Simulation summary

r2SCAN+rVV10 run on bare (010)-oriented β-Ga2O3 surface, Cl atom (bonded to 2 Ga of the surface) of the adsorbed product of the step TiCl4 → TiCl3* + Cl*, coverage 0.73 per nm² (remark: the surface is metastable, as it has a lower form; the product may have lower forms) finished: minimum adsorbate–substrate bond length d(Cl–Ga) = 2.31 Å, d_max(Cl–Ga) to the surface = 2.38 Å, vertical offset Δz from the highest non-H atom of the pre-adsorption surface = 1.5 Å